Calculated properties

| crystal | space group | system | theory | remark | result |
|---|---|---|---|---|---|
| Ruddlesden-Popper Sr5Ti4O13 with 1 Ti replaced by Zr per 2 formula units | - | stress-free, space group C2, the ideal Ruddlesden-Popper cell's axes a ≤ b, single domain at 0 K and fixed strain | LDA | the same calculation in r2SCAN+rVV10 missed its lab check; functionals disagree on whether it's polar | large-signal permittivity along b over ±1 MV/cm 130; induced polarisation along the b axis at 1 MV/cm 11.46 μC/cm2; energy storage density at 1 MV/cm along b 4.69 J/cm³ |
| HfO2 | Pca21 | Al on Hf's site next to N on O's site, charge +3, spin 1/2, on the O site with 3 Hf at a mean 2.10 Å, about C1 symmetry, nucleus: O with 1 Al at 1.89 Å and 3 Hf at 2.15 to 2.26 Å, 2.59 Å from the atom with the most spin | DD-PBE0 on HSE06 geometries | the electron may be partly the host's own | isotropic hyperfine interaction with the oxygen-17 nucleus -0.53 MHz; anisotropic part b of the ¹⁷O hyperfine interaction (A∥ = a_iso + 2b) -2.10 MHz; ¹⁷O quadrupole coupling constant -1.98 MHz; N↑ − N↓ in the atom's Voronoi cell 0.011 electrons |